{"compound": "ZnNi8", "space_group": "No. 139", "method": "r2SCAN", "magnetic moment [μB per atom]": 0.52}